At the HSE06 level, ZrSeTe [#156] (+2.4% biaxial strain in the (0001) plane) shows a calculated E<sub>gap</sub> of 0.00 eV.